crystal & system & method & remark & result \\
\hline
bare Ta(110) & ordered monolayer of the thiol C7H8S (R-SH → RS* + ½ H2, R = benzyl) & rev-vdW-DF2 & this kind of calculation missed its lab check; at one density or more, a packing with broken molecules is lower, so the layer may not last; at one density or more, a ring has leant over, and binds through its carbons & energetically most favorable coverage on a per-molecule basis (out of 3.72, 4.35 and 5.21) 3.72 molecules/nm² \\
bare Ir(111) substrate & ordered monolayer of the thiol C6H5F9S (R-SH → RS* + ½ H2, R = 1H,1H,2H,2H-perfluorohexyl) & r2SCAN+rVV10 on rev-vdW-DF2 geometries & this kind of calculation missed its lab check & energetically most favorable coverage on a per-molecule basis (out of 2.24, 2.62 and 3.14) 2.62 molecules/nm² \\
bare Al(111) substrate & ordered monolayer of the amine C8H19N (R-NH2 → RNH2*, R = octyl) & rev-vdW-DF2 & this kind of calculation missed its lab check & energetically most favorable coverage on a per-molecule basis (out of 3.63, 4.15 and 4.84) 3.63 molecules/nm² \\
bare (100) surface of MgO & ordered monolayer of the amine C18H39N (R-NH2 → RNH2*, R = octadecyl) & r2SCAN+rVV10 on rev-vdW-DF2 geometries & this kind of calculation missed its lab check & energetically most favorable coverage on a per-molecule basis (out of 3.25, 3.79 and 4.55) 4.55 molecules/nm² \\
bare (100) surface of ZrN & ordered monolayer of the phosphonic acid C4H11O3P (R-PO(OH)2 → RPO3H* + ½ H2, R = butyl) & rev-vdW-DF2 & this kind of calculation missed its lab check & energetically most favorable coverage on a per-molecule basis (out of 3.18, 3.82 and 4.77) 3.18 molecules/nm² \\
bare (10-10) surface of AlN & ordered monolayer of the phosphonic acid C6H2F5O3P (R-PO(OH)2 → RPO3H* + H*, R = pentafluorophenyl, H* on a surface anion) & rev-vdW-DF2 & this kind of calculation missed its lab check; at one density or more, protons moved, so the layer isn't quite the equation's product; at one density or more, the molecules pull a cation off the surface, and may etch it & energetically most favorable coverage on a per-molecule basis (out of 2.59, 3.24 and 4.32) 3.24 molecules/nm² \\
bare (110) surface of RuAl & ordered monolayer of the carboxylic acid C19H38O2 (R-COOH → RCOO* + ½ H2, R = octadecyl) & rev-vdW-DF2 & this kind of calculation missed its lab check; r2SCAN+rVV10's magnetism here may be an artefact & energetically most favorable coverage on a per-molecule basis (out of 3.19, 3.99 and 5.32) 5.32 molecules/nm² \\
bare (110) surface of NiAl & ordered monolayer of the thiol C12H23F3S (R-SH → RS* + ½ H2, R = 12,12,12-trifluorododecyl) & r2SCAN+rVV10 on rev-vdW-DF2 geometries & this kind of calculation missed its lab check & energetically most favorable coverage on a per-molecule basis (out of 2.89, 3.46 and 4.33) 2.89 molecules/nm² \\
bare Ag(111) substrate & ordered monolayer of the phosphonic acid C6H7O3P (R-PO(OH)2 → RPO3H* + ½ H2, R = phenyl) & optB88-vdW on rev-vdW-DF2 geometries & this kind of calculation missed its lab check & energetically most favorable coverage on a per-molecule basis (out of 3.47, 3.97 and 4.63) 4.63 molecules/nm² \\
bare Au(111) substrate & ordered monolayer of the phosphonic acid C6H2F5O3P (R-PO(OH)2 → RPO3H* + ½ H2, R = pentafluorophenyl) & rev-vdW-DF2 & this kind of calculation missed its lab check; without the herringbone reconstruction & energetically most favorable coverage on a per-molecule basis (out of 2.75, 3.43 and 3.92) 3.92 molecules/nm² \\
bare wurtzite ZnO(10-10) & ordered monolayer of the carboxylic acid C12H25NO2 (R-COOH → RCOO* + H*, R = 11-aminoundecyl, H* on a surface anion) & optB88-vdW on rev-vdW-DF2 geometries & this kind of calculation missed its lab check & energetically most favorable coverage on a per-molecule basis (out of 2.98, 3.98 and 4.47) 2.98 molecules/nm² \\
bare TiN(100) & ordered monolayer of the thiol C12H23F3S (R-SH → RS* + ½ H2, R = 12,12,12-trifluorododecyl) & r2SCAN+rVV10 on rev-vdW-DF2 geometries & this kind of calculation missed its lab check & energetically most favorable coverage on a per-molecule basis (out of 3.2, 3.74 and 4.48) 4.48 molecules/nm² \\
clean rutile SnO$_{2}$(110) slab & ordered monolayer of the carboxylic acid C13H10O2 (R-COOH → RCOO* + H*, R = biphenyl-4-yl, H* on a surface anion) & r2SCAN+rVV10 on rev-vdW-DF2 geometries & this kind of calculation missed its lab check; sensitive to the slab's thickness; at one density or more, not every molecule is bonded to the surface; at one density or more, protons moved, so the layer isn't quite the equation's product & energetically most favorable coverage on a per-molecule basis (out of 2.33, 3.11 and 4.66) 2.33 molecules/nm² \\
bare Nb(110) & ordered monolayer of the amine C4H11N (R-NH2 → RNH2*, R = butyl) & optB88-vdW on rev-vdW-DF2 geometries & this kind of calculation missed its lab check & energetically most favorable coverage on a per-molecule basis (out of 3.72, 4.34 and 5.21) 3.72 molecules/nm² \\
bare Pd(111) substrate & ordered monolayer of the phosphonic acid C4H11O3P (R-PO(OH)2 → RPO3H* + ½ H2, R = butyl) & optB88-vdW on rev-vdW-DF2 geometries & this kind of calculation missed its lab check; r2SCAN+rVV10's magnetism here may be an artefact & energetically most favorable coverage on a per-molecule basis (out of 3.81, 4.36 and 5.09) 3.81 molecules/nm² \\
Ta-terminated (0001) face of θ-TaN & ordered monolayer of the thiol C12H26S (R-SH → RS* + ½ H2, R = dodecyl) & optB88-vdW on rev-vdW-DF2 geometries & this kind of calculation missed its lab check & energetically most favorable coverage on a per-molecule basis (out of 3.84, 4.48 and 5.38) 4.48 molecules/nm² \\